DFT results

Task: estimate the derived from perturbation theory for the dielectric response (r2SCAN) result for V2O5 [Pbcm, No. 57].
Answer: largest principal component of the Born dynamical charge on vanadium 8.28 e and refractive index for light polarised along the slowest principal axis 3.08

Q: What does DFT-r2SCAN give for ilmenite (TiFeO3)?
A: The net magnetization is 0.8 μ_B/atom.

Q: What does r2SCAN+rVV10 give for BiBaLi [P63/mmc, No. 194]?
A: The net magnetization is 0.0 μ_B/atom.

Q: What does DFT-r2SCAN give for CdTl2As2Te5 [P3m1, No. 156]?
A: The density ρ is 6.79 g/cm3, the signed distance to the hull of all other phases (positive above) is 50 meV per atom and the E_coh is 2.42 eV atom⁻¹.

Task: estimate the DFT-PBEsol result for A15 AuZr3.
Answer: phonon-limited temperature coefficient of resistivity α (300 K) 0.35 % per K

Q: What does r2SCAN+rVV10 give for TlSe3Cl [P2, No. 3]?
A: The net magnetization is 0.0 μ_B/atom.

Task: estimate the vdW-DF-cx result for rock salt SnSe.
Answer: net magnetization 0.0 μ_B/atom

Q: What does DFT-r2SCAN give for D023 Al3Hf?
A: The density ρ is 6.39 g/cm3, the signed distance to the hull of all other phases (positive above) is -55 meV per atom, the E_coh is 4.72 eV atom⁻¹ and the DOS at EF is 0.27 per eV per atom.
Experiment gives it a density of 6.31 g/cm³ (X-ray).

Q: What does DFT-HSE06 give for La2RbSbO2 [P-3m1, No. 164]?
A: The E_f is -2.0 eV atom⁻¹.

Q: What does r2SCAN+rVV10 give for Ni2SbTe2 [P63/mmc, No. 194]?
A: The maximum plasma frequency over all directions is 4.07 eV and the plasma frequency anisotropy (ωp,max − ωp,min) is 1.41 eV.

Task: estimate the r2SCAN+rVV10 result for LiCaYN2 [P3m1].
Answer: static relative permittivity 15

Q: What does r2SCAN+rVV10 give for PbCs2I2F2 [I4/mmm, No. 139]?
A: The E_f is -2.1 eV atom⁻¹.